Simulation summary

R8 Ge by GFN1-xTB (tight binding) → D(E) averaged from about 0.2 eV below to about 0.2 eV above E_F 0.094 states/eV per atom, energy per atom referenced to the P43212 structure 3.16 meV per atom
RuTiSr2O6 (space group P4/mmm), -3% [100] uniaxial strain by GGA-PBEsol → D(E) averaged from about 0.2 eV below to about 0.2 eV above E_F 0.392 states/eV per atom
SnNi3PbS2 (space group R-3m), +2.4% (0001) biaxial strain by GGA-PBE → D(E) averaged from about 0.2 eV below to about 0.2 eV above E_F 0.511 states/eV per atom, E(ε) − E(0) 5.143 meV per atom, avg. in-plane stress (+ = tension) 2.077 GPa
InScGeS (space group P3m1) by RPBE → D(E) averaged from about 0.2 eV below to about 0.2 eV above E_F 0.187 states/eV per atom, mean carrier speed at the Fermi energy 2.709 10⁵ m/s
HfC (space group P63/mmc), from an initial WZ structure by LDA → D(E) averaged from about 0.2 eV below to about 0.2 eV above E_F 0.091 states/eV per atom
rock-salt NbC, -2.4% (001) biaxial strain by GGA-PBE → D(E) averaged from about 0.2 eV below to about 0.2 eV above E_F 0.343 states/eV per atom, mean carrier speed at the Fermi energy 8.444 10⁵ m/s
WZrTe8 (space group P422), +2% (110) biaxial strain by GGA-PBEsol → D(E) averaged from about 0.2 eV below to about 0.2 eV above E_F 0.292 states/eV per atom, E(ε) − E(0) 5.923 meV per atom, avg. in-plane stress (+ = tension) 1.620 GPa
PtPdGeSi (space group Pm), +3% biaxial strain in the (010) plane by GGA-PBE → D(E) averaged from about 0.2 eV below to about 0.2 eV above E_F 0.270 states/eV per atom
hcp Ru (space group P63/mmc), -1.2% (11-20) biaxial strain by r²SCAN → D(E) averaged from about 0.2 eV below to about 0.2 eV above E_F 0.764 states/eV per atom, mean carrier speed at the Fermi energy 6.817 10⁵ m/s, E(ε) − E(0) 9.293 meV per atom, avg. in-plane stress (+ = tension) -9.028 GPa
NbTiO4 (space group Cmmm) by GGA-PBE → D(E) averaged from about 0.2 eV below to about 0.2 eV above E_F 0.567 states/eV per atom
NaCuGa2O4 (space group P-6m2) by PW91 (remark: doubtful) → D(E) averaged from about 0.2 eV below to about 0.2 eV above E_F 0.098 states/eV per atom
ordered Sn0.375Si0.625 (space group R3m), in the unit cell of Ge3Si5 by GGA-PBEsol → D(E) averaged from about 0.2 eV below to about 0.2 eV above E_F 0.102 states/eV per atom
ordered Sn0.5Si1.5GeC (space group Pm) by r²SCAN → D(E) averaged from about 0.2 eV below to about 0.2 eV above E_F 0.035 states/eV per atom
AuAg2Mg (space group Fm-3m) by GGA-PBE → D(E) averaged from about 0.2 eV below to about 0.2 eV above E_F 0.302 states/eV per atom, mean carrier speed at the Fermi energy 12.30 10⁵ m/s
ZrS2 (space group Fm-3m) by RPBE (remark: doubtful) → D(E) averaged from about 0.2 eV below to about 0.2 eV above E_F 0.106 states/eV per atom
WMo2 (space group Fmmm), +2% uniaxial strain along [001], other dimensions held by r²SCAN → D(E) averaged from about 0.2 eV below to about 0.2 eV above E_F 0.490 states/eV per atom, mean carrier speed at the Fermi energy 8.132 10⁵ m/s